Simulation summary

When neutral interstitial H in Ag3 Al4 Zn4 (P-1) (33-atom cell, from the pure elements) is calculated with GGA-PBEsol, the formation energy E_f is 0.50 eV. We ran DFT-LDA on a neutral Ga vacancy in Ga2 Sc1 Y2 (P4/mbm) (30-atom cell, from the pure elements) (remark: doubtful: it includes the strain energy of another functional's geometry) and found that its formation energy E_f is 2.30 eV. When a neutral Ru vacancy (14-fold site) in Cu1 Ru6 Ta5 (Immm) (24-atom cell, from the pure elements) is calculated with HSE06 hybrid DFT (remark: doubtful: it includes the strain energy of another functional's geometry), the formation energy E_f is 1.69 eV. We ran r2SCAN+D3(BJ) on a neutral Ga vacancy (site 2 of 2) in Ga2 Hg1 S2 Se2 (C2) (35-atom cell, from the pure elements) (remark: doubtful: it includes the strain energy of another functional's geometry) and found that its formation energy E_f is 4.03 eV.